Simulation summary

Compound  Space group  Theory  Formation energy [eV/atom]
Li3PbC2 (lithium lead carbide)  Imm2, orthorhombic  PBE  0.49
Y-Pt-Ga compound YPtGa  P-62m, hexagonal  r2SCAN  -1.19
NdCo2PbSn  P4/nmm  PBE  -0.14
Ga2LaBO6  R32, rhombohedral  PBE  -2.02